DFT results

r2SCAN+rVV10//rev-vdW-DF2 run on the reaction CH2NC(CH3)NC* → CHNC(CH3)NC* + H* on Co(0001) (remark: not checked against measurements) finished: reaction energy relative to isolated adsorbed species, without coadsorbate interactions = 0.02 eV
B3LYP-D4/C-PCM with no outer waters run on [Zr(NCS)(OH)₃(H₂O)₂]⁰(aq), distorted octahedral, singlet, ligand bound by 1 N; ligand, in any protonation state: thiocyanate finished: Zr–N(ligand) distance = 2.227 Å, smallest Zr–O bond length to a hydroxido ligand = 1.988 Å, longest Zr–OH bond = 2.003 Å, Zr–OH2 bond length = 2.346 Å
HSE06 (relaxed in HSE06) run on interstitial O in amorphous In-Ga-Zn oxide (In:Ga:Zn = 2:1:2), at a site where it rests at charge 0 as a peroxide ion, with O bonded to Zn at 1.99 Å, Zn at 2.05 Å, and O bonded to Ga at 2.10 Å, In at 2.24 Å, Zn at 2.25 Å (remark: a learned potential made the glass; not checked against measurements, and a related check on crystals missed; the RPA puts such levels lower in energy; one site in one model) finished: (2-/0) level's depth below the conduction band minimum = 0.73 eV
transition-state theory on HSE06-D3(BJ)//r2SCAN+rVV10 run on a-Si₃N₄ surface bearing 4.3 NH₂ groups and 4.3 NH groups per nm², reaction N-H* + Hf(NMe2)4 → N-Hf(NMe2)3* + HNMe2 (Hf(NMe2)4 = tetrakis(dimethylamido)hafnium) at a full inhibitor layer of butanoic acid (bound by nPrCOOH + NH2* → C4H7O2* + NH3; 4.3 per nm²), 1.16 nm² supercell, gas pressure 10 Pa (remark: not checked against measurements; from a constrained structure, not a true saddle; its edge-sharing tetrahedra may be unusually reactive; one patch of a glass that a learned potential made; the final products' energy is unknown; the slab has a lower form; with estimated vibrations) finished: log10 of the net rate per site in s⁻¹ at 150 °C, for this reaction in the absence of competing ones = -59.8, log10 of the net rate per site in s⁻¹ at 250 °C, for this reaction in the absence of competing ones = -49.6, log10 of the net rate per site in s⁻¹ at 350 °C, for this reaction in the absence of competing ones = -42.7
r2SCAN+rVV10 run on adsorbate-free Cu(111), reaction MoCl4* → MoCl3* + Cl* (further dissociation; following MoCl5 → MoCl4* + Cl*; the grafted Mo is bonded to three Cu of the surface), periodic surface cell, 0.88 nm² (remark: the saddle may be that of another motion) finished: ZPE correction to the barrier = -0.01 eV
B2GP-PLYP-D3(BJ)//ωB97X-D3(BJ) run on H⁻ production by DEA to gas-phase InH₂F with InHF as the neutral fragment (remark: not checked against measurements) finished: thermochemical threshold at 0 K = 2.32 eV
rev-vdW-DF2 on r2SCAN+rVV10 geometries run on glassy ZrO₂, one Ar atom, in the ring of 5 Zr and 5 O forming one cell's limiting constriction, whose centre lies 0.95 Å from the nearest atom of the undistorted network, shortest contact 2.41 Å for Ar···O (remark: not checked against measurements; a learned potential made the glass; bonds of the glass change; a lower path may be missing) finished: energy barrier for permeation from the gas phase to the highest saddle point on the most favourable path through the glass = 5.10 eV, Ea for diffusion (highest transition state on the easiest route through the glass vs. the most stable site) = 3.89 eV
HSE06 on r2SCAN geometries run on a-InGaO (In:Ga = 1:1), O atom (bonded to 1 In and 2 Ga; 3.75 Å from the defect) at interstitial H (charge -1; as a hydroxyl; nearest metals Ga at 2.3 Å, In at 2.5 Å, In at 2.8 Å, In at 3.1 Å and In at 3.4 Å) (remark: such values missed their lab check; a learned potential made the glass; metals trap two of the electrons, and in HSE06 such forms are almost never as stable as charge +1; includes a lasting rearrangement of the glass) finished: ¹⁷O quadrupole coupling constant (C_Q) = 4.80 MHz
r2SCAN-D4//ωB97X-D3(BJ) run on dissociative ionization of gaseous SnH(OH)₂ into Sn(OH)₂ + H⁺ + 2 e⁻ by electron impact (remark: not checked against measurements) finished: thermochemical threshold at 0 K = 14.62 eV
r2SCAN+rVV10 run on single Ni atom on freestanding pristine monolayer GaSe (remark: this method missed its lab check) finished: depth of the deepest binding site below the free-atom energy (positive if bound) = 3.93 eV, ΔETS for atom permeation, referenced to the gas-phase atom = -2.42 eV, formation energy at the most stable site, referenced to bulk Ni = 0.92 eV, transition-state energy of through-layer migration, bulk nickel as reference = 2.43 eV
HSE06 on r2SCAN geometries run on amorphous indium gallium zinc oxide with an atomic ratio of In:Ga:Zn = 1:3:6, Zn atom (bonded to 4 O; 2.38 Å from the defect) at interstitial H (charge +1; as a hydroxyl; nearest metals Ga at 2.4 Å, Zn at 2.4 Å, Ga at 2.6 Å, In at 2.9 Å and Ga at 3.1 Å) (remark: such values missed their lab check; a learned potential made the glass) finished: QCC C_Q for Zn-67 = -23.0 MHz
GGA-PBEsol run on amorphous SiO2 with 4.1 OH per nm², band of the Si-O stretch of OH bonded to Hf and Si (mixed with the bend of OH bonded to Si; one mode per cell) at the reacting site after the step O-H* + HfCl4 → O-HfCl3* + HCl, 1.5 nm² cell (remark: such values missed their lab check in r2SCAN+rVV10; one small patch, and a learned potential made the glass; the product may have lower forms) finished: ν̃_harm = 820 cm⁻¹
GGA-PBEsol run on orthorhombic HfO₂ (Pbcn, nonpolar) with cation substitution levels of 6.25% Al and 6.25% Sc and a compensating O-site vacancy fraction of 3.12%, relaxed lattice parameters and positions (zero stress), one Hf₂₈Al₂Sc₂O₆₂ SQS, no configurational averaging (remark: not checked against measurements) finished: minimum pseudocubic lattice parameter = 4.924 Å, middle pseudocubic lattice parameter = 5.158 Å, largest pseudocubic lattice parameter = 5.604 Å
r2SCAN+rVV10 run on hydrogenated amorphous carbon with 36 atomic percent hydrogen (simulated as C₉₆H₅₄), one He atom, one cell's permeation bottleneck, inside a ring of 23 C, center 1.66 Å from the nearest original glass atom position, tightest contact 1.74 Å from He to H (remark: not checked against measurements; the glass is a bond-switching model) finished: energy barrier for permeation from the gas phase to the highest saddle point on the most favourable path through the glass = 0.50 eV, Ea for diffusion (highest transition state on the easiest route through the glass vs. the most stable site) = 0.50 eV, zero-point energy correction to the permeation barrier = 0.06 eV
dielectric-dependent range-separated hybrid r2SCAN run on free-standing monolayer SnO (remark: such values missed their lab check) finished: valence-band-maximum energy with respect to the vacuum level = -7.05 eV
PBEsol on HSE06 geometries run on amorphous Al₂O₃ capped with amorphous ZrO₂, model's 2 O atoms bonded to two Al and two Zr in the amorphous ZrO2 in a stack (remark: atoms' shifts narrowly missed their lab check; one small model of the interface) finished: average initial-state binding-energy shift ΔEB of the O 1s level from its mean in the interior of the amorphous ZrO₂ = 0.56 eV, minimum O 1s binding-energy shift in the initial-state approximation, referenced to the mean line inside the amorphous ZrO₂ layer = 0.48 eV, maximum initial-state O 1s core-level shift relative to the mean line inside the amorphous ZrO₂ = 0.64 eV